Compound; System; Method; Remark; Result
HCl-treated amorphous HfO2 with 6.7 HCl/nm² adsorbed on a surface that started with 6.7 OH/nm²; 1.20 nm² surface cell; r2SCAN+rVV10; "a rebuilt layer, which a real surface needn't reach; one patch of a glass that a learned potential made"; "mean Bader charge before the modification (surface O bonded to 1 H of the added atoms) -1.31 e; mean Bader charge after the modification (surface O bonded to 1 H of the added atoms) -1.29 e; mean length of the intact back bonds to Hf before the modification (surface O bonded to 1 H of the added atoms) 2.186 Å; mean length of the intact back bonds to Hf after the modification (surface O bonded to 1 H of the added atoms) 2.381 Å"
initially bare Si(100), with buckled dimers (p(2×2)), after adsorbing 0.8 HBr per nm²; 1.18 nm² cell; r2SCAN+rVV10; -; "mean Bader charge before the modification (surface Si bonded to 1 Br of the added atoms) -0.35 e; mean Bader charge after the modification (surface Si bonded to 1 Br of the added atoms) 0.52 e; mean length of the intact back bonds to Si before the modification (surface Si bonded to 1 Br of the added atoms) 2.334 Å; mean length of the intact back bonds to Si after the modification (surface Si bonded to 1 Br of the added atoms) 2.375 Å"
β-Si3N4 (10-10) facet modified from the bare state by swapping out 2 N for 3 O at a coverage of 1.5 swaps per nm²; 1.32 nm² surface cell; r2SCAN+rVV10; a rebuilt layer, which a real surface needn't reach; "mean Bader charge before the modification (surface Si bonded to 1 O of the added atoms) 3.16 e; mean Bader charge after the modification (surface Si bonded to 1 O of the added atoms) 3.23 e; mean length of the intact back bonds to N before the modification (surface Si bonded to 1 O of the added atoms) 1.747 Å; mean length of the intact back bonds to N after the modification (surface Si bonded to 1 O of the added atoms) 1.738 Å"
hydroxylated m-ZrO2(-111) (4.5 bridging OH nm⁻²) after exchange of 4.5 OH nm⁻² for F; 1.33 nm² surface cell; r2SCAN+rVV10; -; "mean Bader charge before the modification (surface Zr bonded to 1 F of the added atoms) 2.68 e; mean Bader charge after the modification (surface Zr bonded to 1 F of the added atoms) 2.70 e; mean length of the intact back bonds to O before the modification (surface Zr bonded to 1 F of the added atoms) 2.169 Å; mean length of the intact back bonds to O after the modification (surface Zr bonded to 1 F of the added atoms) 2.166 Å"
initially bare anatase TiO2(101), after adsorbing 5.2 HCl per nm²; 1.16 nm² cell; r2SCAN+rVV10; -; "mean Bader charge before the modification (surface Ti bonded to 1 Cl of the added atoms) 2.30 e; mean Bader charge after the modification (surface Ti bonded to 1 Cl of the added atoms) 2.33 e; mean length of the intact back bonds to O before the modification (surface Ti bonded to 1 Cl of the added atoms) 1.912 Å; mean length of the intact back bonds to O after the modification (surface Ti bonded to 1 Cl of the added atoms) 1.963 Å"
initially bare wurtzite ZnO(10-10), after replacing 3.0 O per nm² by 2 Br each; 1.34 nm² cell; r2SCAN+rVV10; a rebuilt layer, which a real surface needn't reach; "mean Bader charge before the modification (surface Zn bonded to 1 Br of the added atoms) 1.27 e; mean Bader charge after the modification (surface Zn bonded to 1 Br of the added atoms) 1.24 e; mean length of the intact back bonds to O before the modification (surface Zn bonded to 1 Br of the added atoms) 1.938 Å; mean length of the intact back bonds to O after the modification (surface Zn bonded to 1 Br of the added atoms) 1.943 Å"
rearranged form of α-cristobalite SiO2(101) with NH2, after replacing 0.6 NH2 per nm² by Cl; 1.63 nm² surface cell; r2SCAN+rVV10; the surface is metastable, as it has a lower form; "mean Bader charge before the modification (surface Si bonded to 1 Cl of the added atoms) 3.33 e; mean Bader charge after the modification (surface Si bonded to 1 Cl of the added atoms) 3.30 e; mean length of the intact back bonds to O before the modification (surface Si bonded to 1 Cl of the added atoms) 1.623 Å; mean length of the intact back bonds to O after the modification (surface Si bonded to 1 Cl of the added atoms) 1.608 Å"
originally bare (0001) face of alpha-Al2O3 after uptake of 10.2 HBr molecules per square nanometer; 1.37 nm² surface cell; r2SCAN+rVV10; a rebuilt layer, which a real surface needn't reach; "mean Bader charge before the modification (lifted surface Al bonded to 1 Br of the added atoms) 2.55 e; mean Bader charge after the modification (lifted surface Al bonded to 1 Br of the added atoms) 2.60 e; mean length of the intact back bonds to O before the modification (lifted surface Al bonded to 1 Br of the added atoms) 1.687 Å; mean length of the intact back bonds to O after the modification (lifted surface Al bonded to 1 Br of the added atoms) 1.895 Å"
Cu(111) slab, initially bare, with I surface coverage of 1.5 atoms per square nanometre; 0.66 nm² surface cell; r2SCAN+rVV10; -; "mean Bader charge before the modification (surface Cu bonded to 1 I of the added atoms) -0.03 e; mean Bader charge after the modification (surface Cu bonded to 1 I of the added atoms) 0.06 e; mean length of the intact back bonds to Cu before the modification (surface Cu bonded to 1 I of the added atoms) 2.513 Å; mean length of the intact back bonds to Cu after the modification (surface Cu bonded to 1 I of the added atoms) 2.533 Å"
Si0.5Ge0.5(100)-(2×1), with one Cl on each dimer atom, after adsorbing 6.5 O per nm²; 1.23 nm² cell; r2SCAN+rVV10; "a rebuilt layer, which a real surface needn't reach; one random arrangement of the alloy"; "mean Bader charge before the modification (surface Si bonded to 1 O of the added atoms) 0.48 e; mean Bader charge after the modification (surface Si bonded to 1 O of the added atoms) 1.37 e; mean length of the intact back bonds to Ge, Si before the modification (surface Si bonded to 1 O of the added atoms) 2.395 Å; mean length of the intact back bonds to Ge, Si after the modification (surface Si bonded to 1 O of the added atoms) 2.376 Å"
clean (10-10) surface of AlN following HF adsorption to a coverage of 2.2 molecules/nm²; 0.93 nm² surface cell; r2SCAN+rVV10; -; "mean Bader charge before the modification (surface N bonded to 1 H of the added atoms) -2.42 e; mean Bader charge after the modification (surface N bonded to 1 H of the added atoms) -2.08 e; mean length of the intact back bonds to Al before the modification (surface N bonded to 1 H of the added atoms) 1.804 Å; mean length of the intact back bonds to Al after the modification (surface N bonded to 1 H of the added atoms) 1.885 Å"